DFT results

Compound	Space group	Theory	Remark	Alloy formation enthalpy from the I4̄ parent compounds LiAgAl₂Se₄ and LiAgSc₂Se₄ [meV/atom]
LiAgScAlSe₄	I4̄	DFT (LDA)	doubtful: it includes the strain energy of another functional's geometry	5.276